Calculated properties

Within r2SCAN meta-GGA, an O atom (bonded to 2 In, 1 Ga and 1 Zn; 2.53 Å from the defect) at an O vacancy holding two H (charge +2; as one H on metal and a hydroxyl; the missing O was bonded to 2 In and 2 Ga; nearest metals Ga at 1.8 Å, In at 2.0 Å, Ga at 2.4 Å, In at 2.6 Å and In at 3.7 Å) in amorphous InGaZnO₄ generated with a cooling rate of 270 K/ps (remark: not checked against measurements; a learned potential made the glass; without the cell's charged background, about 0.2 eV higher per unit of positive charge; with the core hole its sign may differ) is found to have an initial-state contribution to the O 1s binding energy shift from the average over O atoms in the defect-free film of 0.54 eV and an initial-state O 1s core-level binding energy shift relative to the same atom in the defect-free structure of 0.47 eV.
Within r2SCAN meta-GGA, an O atom (neighbours Ga at 1.92 Å (which has 5 O), In at 2.08 Å (6 O), In at 2.11 Å (6 O)) in amorphous mixed oxide of indium, gallium and zinc in the atomic proportions 2:1:1 (pristine, quenched model 4) (remark: not checked against measurements; a learned potential made the glass) is found to have an initial-state contribution to the O 1s binding energy shift from the average over O atoms in the defect-free film of -0.63 eV.
An O atom (bonded to 1 In, 1 Ga and 2 Zn; 3.44 Å from the defect) at interstitial H (charge -1; as a hydroxyl; nearest metals Zn at 2.4 Å, Ga at 2.5 Å, Zn at 3.0 Å, In at 3.2 Å and Ga at 3.3 Å) in amorphous mixed oxide of indium, gallium and zinc in the atomic proportions 4:2:3 was studied in r2SCAN meta-GGA (remark: not checked against measurements; a learned potential made the glass; it may ionize in a larger cell; metals trap two of the electrons, and in HSE06 such forms are almost never as stable as charge +1; includes a lasting rearrangement of the glass; without the cell's charged background, about 0.2 eV higher per unit of positive charge; with the core hole its sign may differ), where its initial-state contribution to the O 1s binding energy shift from the average over O atoms in the defect-free film equals 0.02 eV and its initial-state O 1s core-level binding energy shift relative to the same atom in the defect-free structure equals -0.22 eV.
An O atom (bonded to 1 In, 1 Ga and 1 Zn; 1.61 Å from the defect) at interstitial H (charge -1; as a hydroxyl; nearest metals Ga at 2.5 Å, In at 2.5 Å, In at 2.6 Å, In at 2.7 Å and Zn at 2.8 Å) in amorphous mixed oxide of indium, gallium and zinc in the atomic proportions 1:1:4 was studied in r2SCAN meta-GGA (remark: not checked against measurements; a learned potential made the glass; it may ionize in a larger cell; metals trap two of the electrons, and in HSE06 such forms are almost never as stable as charge +1; includes a lasting rearrangement of the glass; without the cell's charged background, about 0.2 eV higher per unit of positive charge; with the core hole its sign may differ), where its initial-state contribution to the O 1s binding energy shift from the average over O atoms in the defect-free film equals -0.32 eV and its initial-state O 1s core-level binding energy shift relative to the same atom in the defect-free structure equals 0.12 eV.
Within r2SCAN meta-GGA, an O atom (bonded to 3 In; 3.15 Å from the defect) at interstitial H (charge +1; as a hydroxyl; nearest metals Zn at 2.2 Å, Ga at 2.4 Å, In at 2.5 Å, In at 2.8 Å and In at 2.9 Å) in amorphous mixed oxide of indium, gallium and zinc in the atomic proportions 5:1:3 (remark: not checked against measurements; a learned potential made the glass; without the cell's charged background, about 0.2 eV higher per unit of positive charge; with the core hole its sign may differ) is found to have an initial-state contribution to the O 1s binding energy shift from the average over O atoms in the defect-free film of -0.38 eV and an initial-state O 1s core-level binding energy shift relative to the same atom in the defect-free structure of -0.01 eV.
Within r2SCAN meta-GGA, an O atom (bonded to 1 In and 3 Ga; 3.27 Å from the defect) at an O vacancy (charge +2; the missing O was bonded to 1 In and 2 Ga; nearest metals Ga at 1.7 Å, Ga at 1.9 Å, In at 2.2 Å, In at 3.2 Å and Ga at 3.5 Å) in non-crystalline In-Ga oxide of metal composition In:Ga = 1:2 (remark: not checked against measurements; a learned potential made the glass; without the cell's charged background, about 0.2 eV higher per unit of positive charge; with the core hole its sign may differ) is found to have an initial-state contribution to the O 1s binding energy shift from the average over O atoms in the defect-free film of 0.14 eV and an initial-state O 1s core-level binding energy shift relative to the same atom in the defect-free structure of 0.12 eV.
An O atom (neighbours In at 2.01 Å (which has 5 O), In at 2.06 Å (5 O), In at 2.08 Å (6 O); 2.86 Å from the defect) at an O vacancy holding one H (charge +1; as H on metal; the missing O was bonded to 3 In; nearest metals In at 2.0 Å, In at 2.1 Å, In at 2.2 Å, In at 3.2 Å and Ga at 3.6 Å) in amorphous mixed oxide of indium, gallium and zinc in the atomic proportions 3:1:1 was studied in r2SCAN meta-GGA (remark: not checked against measurements; a learned potential made the glass; without the cell's charged background, about 0.2 eV higher per unit of positive charge; with the core hole its sign may differ), where its initial-state contribution to the O 1s binding energy shift from the average over O atoms in the defect-free film equals -0.41 eV and its initial-state O 1s core-level binding energy shift relative to the same atom in the defect-free structure equals 0.26 eV.
An O atom (of a hydroxyl; neighbours Ga at 1.97 Å (which has 5 O), Zn at 2.08 Å (4 O), In at 2.32 Å (3 O); H at 0.987 Å; 0.99 Å from the defect) at interstitial H (charge -1; as a hydroxyl; nearest metals Ga at 2.4 Å, Zn at 2.4 Å, Ga at 2.6 Å, In at 2.8 Å and Zn at 2.9 Å) in amorphous In-Ga-Zn oxide (In:Ga:Zn = 2:2:1) was studied in r2SCAN meta-GGA (remark: not checked against measurements; a learned potential made the glass; it may ionize in a larger cell; metals trap two of the electrons, and in HSE06 such forms are almost never as stable as charge +1; without the cell's charged background, about 0.2 eV higher per unit of positive charge; with the core hole its sign may differ), where its initial-state contribution to the O 1s binding energy shift from the average over O atoms in the defect-free film equals 1.19 eV and its initial-state O 1s core-level binding energy shift relative to the same atom in the defect-free structure equals 1.30 eV.
Within r2SCAN meta-GGA, an O atom (bonded to 4 In; to 3 In without the defect; 2.68 Å from the defect) at interstitial H (charge -1; as a hydroxyl; nearest metals In at 2.4 Å, In at 2.5 Å, In at 2.6 Å, In at 2.8 Å and In at 3.1 Å) in a-In₂O₃ (remark: not checked against measurements; a learned potential made the glass; the structure isn't a minimum in HSE06; metals trap two of the electrons, and in HSE06 such forms are almost never as stable as charge +1; includes a lasting rearrangement of the glass; without the cell's charged background, about 0.2 eV higher per unit of positive charge; with the core hole its sign may differ) is found to have an initial-state contribution to the O 1s binding energy shift from the average over O atoms in the defect-free film of -0.11 eV and an initial-state O 1s core-level binding energy shift relative to the same atom in the defect-free structure of 0.04 eV.
Within r2SCAN meta-GGA, an O atom (bonded to 2 Ga and 2 Zn; 2.65 Å from the defect) at an O vacancy holding two H (charge +2; as one H on metal and a hydroxyl; the missing O was bonded to 1 In and 2 Ga; nearest metals Ga at 2.0 Å, In at 2.0 Å, Ga at 2.5 Å, Zn at 3.5 Å and Ga at 3.5 Å) in amorphous mixed oxide of indium, gallium and zinc in the atomic proportions 2:3:1 (remark: not checked against measurements; a learned potential made the glass; without the cell's charged background, about 0.2 eV higher per unit of positive charge; with the core hole its sign may differ) is found to have an initial-state contribution to the O 1s binding energy shift from the average over O atoms in the defect-free film of 0.14 eV and an initial-state O 1s core-level binding energy shift relative to the same atom in the defect-free structure of 0.05 eV.
An O atom (bonded to 1 In, 1 Ga and 2 Zn; 3.32 Å from the defect) at interstitial H (charge +1; as a hydroxyl; nearest metals Zn at 2.5 Å, Zn at 2.6 Å, In at 2.7 Å, In at 2.8 Å and Ga at 2.9 Å) in amorphous In-Ga-Zn oxide (In:Ga:Zn = 1:1:2) was studied in r2SCAN meta-GGA (remark: not checked against measurements; a learned potential made the glass; includes a lasting rearrangement of the glass; without the cell's charged background, about 0.2 eV higher per unit of positive charge; with the core hole its sign may differ), where its initial-state contribution to the O 1s binding energy shift from the average over O atoms in the defect-free film equals 0.05 eV and its initial-state O 1s core-level binding energy shift relative to the same atom in the defect-free structure equals -0.03 eV.
An O atom (bonded to 1 In and 2 Ga; to 1 In and 3 Ga without the defect; 3.74 Å from the defect) at interstitial H (charge -1; as a hydroxyl; nearest metals Ga at 2.4 Å, Ga at 2.4 Å, Ga at 2.4 Å, Ga at 2.5 Å and Ga at 2.8 Å) in amorphous mixed oxide of indium, gallium and zinc in the atomic proportions 1:4:1 was studied in r2SCAN meta-GGA (remark: not checked against measurements; a learned potential made the glass; it may ionize in a larger cell; metals trap two of the electrons, and in HSE06 such forms are almost never as stable as charge +1; without the cell's charged background, about 0.2 eV higher per unit of positive charge; with the core hole its sign may differ), where its initial-state contribution to the O 1s binding energy shift from the average over O atoms in the defect-free film equals -0.30 eV and its initial-state O 1s core-level binding energy shift relative to the same atom in the defect-free structure equals -0.81 eV.
An O atom (bonded to 2 In and 2 Zn; 3.32 Å from the defect) at interstitial H (charge -1; as a hydroxyl; nearest metals In at 2.5 Å, In at 2.6 Å, Zn at 2.6 Å, Zn at 2.7 Å and In at 2.9 Å) in amorphous mixed oxide of indium, gallium and zinc in the atomic proportions 5:1:6 was studied in r2SCAN meta-GGA (remark: not checked against measurements; a learned potential made the glass; it may ionize in a larger cell; metals trap two of the electrons, and in HSE06 such forms are almost never as stable as charge +1; includes a lasting rearrangement of the glass; without the cell's charged background, about 0.2 eV higher per unit of positive charge; with the core hole its sign may differ), where its initial-state contribution to the O 1s binding energy shift from the average over O atoms in the defect-free film equals 0.15 eV and its initial-state O 1s core-level binding energy shift relative to the same atom in the defect-free structure equals 0.00 eV.